First-principles data

| Crystal | Space group | Case | Method | Remark | HSE06 migration barrier of interstitial Cu along the lowest-energy path [eV] |
|---|---|---|---|---|---|
| LuP2O2N3 | P21/c, #14 | ion: Cu, by: interstitial, directions: 1 | a search for hops corrected in HSE06 (with a learned potential, which alone relaxed some or all structures) | - | 3.60 |
| Ca3Sc4O9 | C2/m | ion: Cu, by: interstitial, directions: 1 | a search for hops corrected in HSE06 (with a learned potential, which alone relaxed some or all structures) | - | 1.76 |
| DyPaO4 | Fd-3m, #227 | ion: Cu, by: interstitial, directions: 1 | a search for hops corrected in HSE06 (with a learned potential, which alone relaxed some or all structures) | - | 2.74 |
| GaAlN2 | Pmc21, #26 | - | a search for hops corrected in HSE06 (with a learned potential, which alone relaxed some or all structures) | - | 0.67 |
| Al4Mo2O9 | C2/m, #12 | - | a search for hops corrected in HSE06 (with a learned potential, which alone relaxed some or all structures) | - | 0.13 |
| Sc2SiO5 | C2/c, #15 | ion: Cu, by: interstitial, directions: 1 | HSE06 (on a learned potential's structures, which DFT didn't relax again where its forces were small, with any size correction from that potential's own relaxations, and in HSE06's lattice) | - | 0.99 |
| Be2Si3C4 | P-42m, #111 | ion: Cu, by: interstitial, directions: 1 | HSE06 (on a learned potential's structures, which DFT didn't relax again where its forces were small, with any size correction from that potential's own relaxations, and in HSE06's lattice) | - | 1.84 |
| AlCrV2O6 | Ibca, #73 | - | HSE06 (on a learned potential's structures, which DFT didn't relax again where its forces were small, with any size correction from that potential's own relaxations, and in HSE06's lattice) | - | 1.11 |
| Rb2Hf3Te7 | P63/m, #176 | ion: Cu, by: interstitial, directions: 1 | a search for hops corrected in HSE06 (with a learned potential, which alone relaxed some or all structures) | here with no correction for the supercell's size | 1.60 |
| Ga2O3 | C2/c, #15 | ion: Cu, by: interstitial, directions: 1 | HSE06 (on a learned potential's structures, which DFT didn't relax again where its forces were small, with any size correction from that potential's own relaxations, and in HSE06's lattice) | here with no correction for the supercell's size | 2.92 |
| Mn6Sc2O9 | P-31m, #162 | ion: Cu, by: interstitial, directions: 1 | HSE06 (on a learned potential's structures, which DFT didn't relax again where its forces were small, with any size correction from that potential's own relaxations, and in HSE06's lattice) | - | 4.23 |
| SrO2 | I4/mmm | ion: Cu, by: interstitial, directions: 1 | HSE06 (on a learned potential's structures, which DFT didn't relax again where its forces were small, with any size correction from that potential's own relaxations, and in HSE06's lattice) | here with no correction for the supercell's size | 0.03 |
| NaBaSnTaO6 | P42/mmc, #131 | ion: Cu, by: interstitial, directions: 1 | HSE06 (on a learned potential's structures, which DFT didn't relax again where its forces were small, with any size correction from that potential's own relaxations, and in HSE06's lattice) | - | 3.62 |
| BaTi4O9 | Pmmn, #59 | - | a search for hops corrected in HSE06 (with a learned potential, which alone relaxed some or all structures) | - | 0.49 |
| GaAlO3 | R-3, #148 | ion: Cu, by: interstitial, directions: 1 | HSE06 (on a learned potential's structures, which DFT didn't relax again where its forces were small, with any size correction from that potential's own relaxations, and in HSE06's lattice) | - | 1.25 |
| Hf2TaO5N | P21/c, #14 | - | HSE06 (on a learned potential's structures, which DFT didn't relax again where its forces were small, with any size correction from that potential's own relaxations, and in HSE06's lattice) | - | 2.07 |